We ran a mean-field microkinetic model on rev-vdW-DF2 (worse than guessing on published processes) on Ru deposition on an Ru(0001) substrate by thermal ALD with sequential exposures to Ru(1,3-C6H8)(CO)3 and O2 (doses: 10 Pa for 2 s then 100 Pa for 10 s, with 5 s purges, chd: 1,3-cyclohexadiene) (remark: this model missed its lab check; the model has no sink for the precursor's carbon, so any that stays limits growth; by-products leave only because the model's crowding weakens their binding; unlimited, CVD-like growth from an endless supply of gas, with solid C favoured) and found that its net GPC (Ru, 200 °C) is 960 atoms/nm², its net GPC (Ru, 300 °C) is 75000 atoms/nm² and its net GPC (Ru, 400 °C) is 120000 atoms/nm².